Calculated properties

Ga3Al2N2As3 (R3m) / r2SCAN / density of states N(E) averaged over approximately E_F ± 0.2 eV 0.055 states/eV per atom
trigonal S2Se2VW (P3m1), +2% biaxial strain in (0001), no Poisson relaxation / PBE+D3(BJ) / density of states N(E) averaged over approximately E_F ± 0.2 eV 0.250 states/eV per atom / degree of spin polarisation around E_F -55.99 % / largest local spin magnetic moment μ_spin 0.766 Bohr magnetons / energy difference ΔE with respect to the unstrained lattice 10.31 meV/atom / mean in-plane stress (negative in compression) 4.481 GPa
trigonal CNbW (P3m1) / vdW-DF-C09 / density of states N(E) averaged over approximately E_F ± 0.2 eV 0.365 states/eV per atom / mean Fermi speed 6.291 10⁵ m/s
hexagonal LuNbSe4 (P-6m2) / PBE+D3(BJ) / density of states N(E) averaged over approximately E_F ± 0.2 eV 1.067 states/eV per atom / C11 64.78 GPa / C12 69.54 GPa / C13 21.14 GPa / C33 45.02 GPa / C44 3.84 GPa
rhombohedral MnW3 (R-3m) / r2SCAN / density of states N(E) averaged over approximately E_F ± 0.2 eV 0.675 states/eV per atom / mean Fermi speed 4.606 10⁵ m/s / degree of spin polarisation around E_F 48.55 % / largest local spin magnetic moment μ_spin 2.337 Bohr magnetons
monoclinic AsPPt2Se6 (Cm) / rev-vdW-DF2 / density of states N(E) averaged over approximately E_F ± 0.2 eV 0.570 states/eV per atom
orthorhombic Ag6SbSn (Pmm2), (001)-plane biaxial strain: +1% / PBE / density of states N(E) averaged over approximately E_F ± 0.2 eV 0.256 states/eV per atom / mean in-plane stress (negative in compression) 0.910 GPa
LiPt (P213) / LAK / density of states N(E) averaged over approximately E_F ± 0.2 eV 0.542 states/eV per atom